DFT results

formula  system  theory  remark  result
H$_{2}$O on the bare (11$\bar{2}$0) face of 4H-SiC  coverage 0.93 per nm², reacted: split into OH (on Si) and H (on C), 1 O-H bond opened  r2SCAN+rVV10  -  shortest bond from adsorbate O to surface Si 1.65 Å; shortest bond from adsorbate H to surface C 1.09 Å
atomic O adsorbed on Si-terminated tetragonal WSi2(112) precovered with 14.5 Si per nm²  1.24 nm² cell  rev-vdW-DF2  the surface itself rearranges; the layer rearranges into a lower form than its reference; an adsorbed state may be short-lived; the search may have missed a lower arrangement of the layer  shortest bond from adsorbate O to surface Si 1.68 Å